Calculated properties

| formula | symmetry | case | theory | result |
|---|---|---|---|---|
| ZrTiVO | Immm | - | PBEsol | mass density 6.272 g/cc; nearest-neighbor distance averaged over all atoms 2.100 angstrom; cell parameter a 4.560 angstrom; unit-cell parameter b 5.842 angstrom; unit cell dimension c 8.190 angstrom; avg. distance from Ti to its 2 NNs 2.076 angstrom |
| HfZrS<sub>3</sub>Te | Cm | under biaxial strain of +0.75% in the (100) plane | r2SCAN+D3(BJ) | strain-induced change in total energy 1.196 meV per atom; mean in-plane stress (negative in compression) 1.029 GPa |
| ZrTi<sub>2</sub>S<sub>2</sub>Se<sub>4</sub> | P3m1 | cell parameters taken from ZrSn<sub>2</sub>S<sub>2</sub>Se<sub>4</sub> | mTASK | calculated minimum direct band gap 0.825 eV |
| Lu<sub>3</sub>N<sub>2</sub> | R-3m | - | HSE06 | formation energy from the elements -1.43 eV/atom |
| Si<sub>7</sub>C | Pmm2 | -1.2% strain applied along the [010] axis | r2SCAN | cell parameter a 3.636 angstrom; unit-cell parameter b 7.264 angstrom; unit cell dimension c 5.193 angstrom; mass density 2.525 g/cc; nearest-neighbor distance averaged over all atoms 2.130 angstrom; shortest Si–neighbor distance in the first coordination shell 1.929 angstrom |
| InYScAl | F-43m | - | LDA | single-crystal elastic constant C44 65.94 GPa; Hill-averaged Poisson ratio 0.337 |
| Hf<sub>4</sub>Mo | I4/m | - | HSE12s | calculated E<sub>g</sub> 0.00 eV |
| SrRu<sub>2</sub>GeAs | I4mm | +3% (001) biaxial strain, out-of-plane dimension fixed | LDA | density of electronic states g(E) within roughly 0.2 eV on either side of the Fermi level 0.471 states/eV per atom; strain-induced change in total energy 29.30 meV per atom; mean in-plane stress (negative in compression) 8.207 GPa |
| Cu2SnCl6 | R3 | - | r2SCAN+D3(BJ) | calculated minimum direct band gap 1.016 eV |
| Ir<sub>3</sub>NiSi<sub>2</sub> | P-4m2 | - | HSE06 | single-crystal elastic constant C33 471.2 GPa; single-crystal elastic constant C44 56.31 GPa; Hill-averaged Poisson ratio 0.361; longitudinal wave velocity of the polycrystalline aggregate 5.116 km/s; aggregate shear-wave velocity V<sub>S</sub> 2.387 km/s; θ<sub>D</sub> from elastic constants 331.6 K |
| Hg3SSe2 | P3m1 | - | Stillinger-Weber (force field) | V/N 27.1 Å³ per atom |
| V3PtN | Pm-3m | - | PBEsol | bulk modulus 273 GPa |